| compound | symmetry | theory | computed direct gap Eg,dir [eV] |
|---|---|---|---|
| Sr2AsI | R-3m | DFT (r2SCAN) | 1.961 |